Calculated properties

Ti-Pd-Ni-Ga compound TiPdNiGa (F-43m, #216) | HSE06 | E_f: -0.65 eV atom⁻¹